First-principles data

Crystal & Symmetry & Case & Functional & Remark & Result & experiment \\
\hline
HfMo₂N₄W & P2/m & ε_biax = +1% in the (100) plane & GGA-PBE & - & a-axis length 4.958 angstrom; lattice parameter b 2.955 angstrom; lattice parameter c 5.834 angstrom; theoretical density 11.86 g/cm^3; average distance from each atom to its closest neighbor 2.203 angstrom; minimum first-shell distance around N 2.179 angstrom & - \\
TiNbMoAl & F-43m & - & GGA-PBE & - & lowest optical-branch frequency at the BZ center (negative for an imaginary mode) 166.2 cm-1 & - \\
Fe$_{3}$Nb$_{4}$O$_{12}$F$_{2}$ & R$\bar{3}$m & - & r²SCAN & - & net spin moment 0.6 μ_B/atom & - \\
Ga$_{2}$BAs$_{3}$ & P3m1 & (0001)-plane biaxial strain: -1% & MACE-MPA-0 (machine-learned potential) & - & lowest optical-branch frequency at the BZ center (negative for an imaginary mode) 56.94 cm-1 & - \\
wurtzite AlN & P63mc & at 2.5 GPa & GW (G0W0 from PBE) & - & calculated E$_{g}$ 5.9 eV & AlN (adamantine, P63mc) at ambient pressure: band gap = 6.2 eV (300 K) \\
Na2LiS3 & Amm2 & at 4.5 GPa & PBE+D3 & - & calculated E$_{g}$ (direct) 1.589 eV & - \\
InGa4Al3N8 & Cm & - & r²SCAN & - & calculated E$_{g}$ (direct) 2.159 eV & - \\
HfO$_{2}$ (hafnium dioxide) & P4$_{2}$/nmc & (001)-plane biaxial strain: -1% & GGA-PBEsol & doubtful & low-frequency dielectric constant 45 & HfO2 (phase not stated): static permittivity = 25 (gate dielectric) \\
NbMoN$_{2}$ & P$\bar{3}$m1 & - & PET-OMAD-S (machine-learned potential) & - & Debye characteristic temperature from elastic data 728.4 K & - \\
PdCo$_{3}$ & Pm$\bar{3}$m & - & GGA-PBEsol & - & net spin moment 1.4 μ_B/atom & - \\
MoTiSi2 & P-6m2 & - & GGA-PBE & - & average DOS within approximately ±0.2 eV of the Fermi level 0.472 states/eV per atom; average v$_{F}$ 3.936 10⁵ m/s; G$_{VRH}$ 78.88 GPa; Young's modulus E in the Hill approximation 203.0 GPa; elastic stiffness constant C$_{11}$ 207.9 GPa; elastic stiffness constant C$_{12}$ 98.21 GPa & - \\
K$_{5}$PS$_{4}$Cl$_{2}$ & Amm2 & - & PET-OMAD-S (machine-learned potential) & - & K$_{0}$ 15 GPa & - \\